{"formula": "Cd3 Hg8 Te12 V1 (100) surface", "sg": "P1, triclinic", "xc": "r2SCAN+rVV10", "surface energy [J/m^2]": 0.34}
{"formula": "alpha-caesium molybdate", "experimental value": "density 4.38 g/cm³ (orthorhombic, 298 K)", "xc": "r2SCAN+rVV10", "volumetric mass density [g/cm^3]": 4.53, "decomposition energy (negative if stable) [meV atom⁻¹]": -152, "cohesive energy E_c [eV per atom]": 5.03}
{"formula": "Pb3 Se2 Te1", "sg": "P-3m1, trigonal", "xc": "vdW-DF3-opt2", "formation enthalpy [eV per atom]": -0.49}
{"formula": "Fe4GaAl3", "sg": "Pmmm", "case": "(001) surface", "xc": "RPBE", "E_ads(O) from RPBE [eV]": -0.613}
{"formula": "K3GeTe3", "sg": "C2/c", "xc": "HSE06", "theoretical E_g (direct) [eV]": 2.01}
{"formula": "hexagonal perovskite Ba5Ta4O15 (0001) surface", "xc": "r²SCAN", "ionization potential (IP) [eV]": 4.96}
{"formula": "In5Ge", "sg": "Cmmm", "case": "(010) surface", "xc": "r²SCAN", "workfunction [eV]": 3.96}
{"formula": "Al5 Hf1 Ni2 (116) surface", "sg": "I4/mmm, tetragonal", "case": "NM calculation", "xc": "r²SCAN", "workfunction [eV]": 4.26}
{"formula": "TlTaBr3Cl3", "sg": "R3m", "case": "(11-20) surface", "xc": "the study of adsorption in HSE06 (starting from r2SCAN+rVV10's structures)", "ΔE_ads(CO) at the HSE06 level [eV]": -0.07}
{"formula": "Ir2 V1 (116) surface", "sg": "I41/amd, tetragonal", "xc": "r²SCAN", "workfunction [eV]": 5.19}
{"formula": "Lu1 Mn1 Sn2", "sg": "Pbam, orthorhombic", "xc": "r²SCAN", "remark": "the magnetic order is undecided", "magnetic moment per atom [μB/atom]": 0.00}
{"formula": "Ag7 Cd1", "sg": "Fm-3m, cubic", "xc": "r²SCAN", "volumetric mass density [g/cm^3]": 10.22, "decomposition energy (negative if stable) [meV atom⁻¹]": 4, "cohesive energy E_c [eV per atom]": 2.66, "DOS at E_F [per eV per atom]": 0.31}
{"formula": "PbAl2O4", "sg": "Ama2", "xc": "r2SCAN, harmonic", "lowest zone-centre optical mode frequency calculated with r2SCAN (negative if imaginary) [cm^-1]": 51, "ω_max(Γ) (r2SCAN, no LO-TO splitting) [cm^-1]": 892, "minimum r2SCAN phonon frequency at cell-doubling zone-boundary points (negative if imaginary) [cm^-1]": 37, "largest-magnitude imaginary frequency in the r2SCAN phonon spectrum (shown as negative, 0 if none) [cm^-1]": 0, "max. phonon freq. (r2SCAN) [cm^-1]": 950, "first moment of the normalized r2SCAN phonon density of states [cm^-1]": 412}
{"formula": "Co1 Li3 Mn2 O6", "sg": "C2, monoclinic", "xc": "HSE06", "theoretical E_g (direct) [eV]": 2.68}
{"formula": "Hf1 N4 Ta2 (023) surface", "sg": "Cmcm, orthorhombic", "xc": "BEEF-vdW, on RPBE's structures", "O adsorption energy (BEEF-vdW) [eV]": -2.83}
{"formula": "Nb3 V5 (001) surface", "sg": "Cmmm, orthorhombic", "xc": "r²SCAN", "meta-GGA (r2SCAN) adsorption energy for *O [eV]": -2.144}
{"formula": "Al3 Ca2 Os1", "sg": "P63/mmc, hexagonal", "xc": "r²SCAN", "magnetic moment per atom [μB/atom]": 0.00}
{"formula": "scandium niobate", "sg": "C2/c, monoclinic", "xc": "r²SCAN", "remark": "without LO-TO splitting", "ω_max(Γ) [cm^-1]": 808}
{"formula": "Ca2 O7 Rb2 Si2", "sg": "P-31m, trigonal", "xc": "HSE06", "theoretical E_gap [eV]": 6.87}
{"formula": "Mg1 N4 Ti3 (100) surface", "sg": "I4/mmm, tetragonal", "xc": "r²SCAN", "E_ads of CH3 (r2SCAN) [eV]": 0.85}
{"formula": "Sr4AuCd3", "sg": "Pmm2", "xc": "r²SCAN", "volumetric mass density [g/cm^3]": 5.41, "decomposition energy (negative if stable) [meV atom⁻¹]": 24, "cohesive energy E_c [eV per atom]": 2.16, "DOS at E_F [per eV per atom]": 0.81}
{"formula": "Bi16 Mg7 O48 Tl1", "sg": "Fmmm, orthorhombic", "xc": "r2SCANh", "volumetric mass density [g/cm^3]": 8.10, "decomposition energy (negative if stable) [meV atom⁻¹]": 27}
{"formula": "Sr2Ca2As2O", "sg": "I4/mmm", "xc": "derived from HSE06, and from the study of doping limits (r2SCAN+rVV10, against HSE06's band edges)", "energy span from the hole-doping limit to the electron-doping limit [eV]": 3.09}
{"formula": "ErMo6S8", "sg": "R-3", "case": "(10-10) surface", "xc": "r²SCAN", "surface energy [J/m^2]": 0.74}
{"formula": "K1 Na3 O5 W1 (001) surface", "sg": "C2/m, monoclinic", "xc": "r2SCAN+rVV10", "semilocal EA [eV]": -0.17, "E_vac − E_VBM (semilocal DFT) [eV]": 4.08}
{"formula": "C1 Hf1 Nb3", "sg": "Pnma, orthorhombic", "xc": "r²SCAN", "rigidity modulus [GPa]": 87, "Young's modulus E [GPa]": 226}
{"formula": "O3-nickel dioxide", "xc": "r2SCAN+U", "formation enthalpy [eV per atom]": -0.69}
{"formula": "Ni8ScB15O32", "sg": "P1", "xc": "r2SCAN+U", "rigidity modulus [GPa]": 108, "Young's modulus E [GPa]": 273}
{"formula": "Ca3 O6 Tl2", "sg": "Pbam, orthorhombic", "xc": "r²SCAN", "magnetic moment per atom [μB/atom]": 0.00}
{"formula": "Al16 Nb1 O40 Ti7", "sg": "Fmm2, orthorhombic", "xc": "r2SCANh", "V/N [A^3/atom]": 10.1}
{"formula": "Li2ZnSnSe4", "sg": "Pc", "case": "(010) surface", "xc": "r²SCAN", "ionization potential (IP) [eV]": 6.22}
{"formula": "FGT", "sg": "P63/mmc, hexagonal", "xc": "r²SCAN", "formation enthalpy [eV per atom]": -0.07}